r2SCAN+rVV10 predicts that C1 Ca2 I2 N2 (C2/m, #12) has a quadrupole coupling size (I) of 171 MHz and a highest NQR line (I) of 50.6 MHz.

r²SCAN predicts that Y2OS (P4/nmm) has a quadrupole coupling size (S) of 2.16 MHz and a highest NQR line (S) of 1.08 MHz.

r²SCAN predicts that ZnGaAl2 (P63/mmc) has a quadrupole coupling size (Ga) of 15.0 MHz, a highest NQR line (Ga) of 7.48 MHz, a field gradient Vzz (Al) of 0.48 ×10²¹ V/m², a field gradient's asymmetry (Al) of 0.00, a quadrupole coupling size (Al) of 1.72 MHz and a highest NQR line (Al) of 0.515 MHz.

r2SCAN+rVV10 gives Ag2 Ba1 S2 Se2 Si1 (C2, #5) a quadrupole coupling size (S) of 15.8 MHz and a highest NQR line (S) of 8.77 MHz.

r²SCAN predicts that Li2MgRuO4 (P2/m) has a quadrupole coupling size (Ru) of 112 MHz and a highest NQR line (Ru) of 33.5 MHz.

r²SCAN predicts that Ba1 O6 Pd1 Pu1 (P-31c, #163) has a quadrupole coupling size (O) of 7.12 MHz and a highest NQR line (O) of 2.03 MHz.

r²SCAN predicts that Mn4 Mo1 Ta1 (F-43m, #216) has a quadrupole coupling size (Mo) of 1.79 MHz, a highest NQR line (Mo) of 0.537 MHz, a field gradient Vzz (Mn) of 1.23 ×10²¹ V/m², a field gradient's asymmetry (Mn) of 0.38, a quadrupole coupling size (Mn) of 9.80 MHz and a highest NQR line (Mn) of 2.86 MHz.

r2SCAN+rVV10 predicts that Mg3 Mn1 Se4 (P-43m, #215) has a quadrupole coupling size (Mn) of 0.086 MHz, a highest NQR line (Mn) of 0.026 MHz, a field gradient Vzz (Se) of 2.18 ×10²¹ V/m² and a field gradient's asymmetry (Se) of 0.00.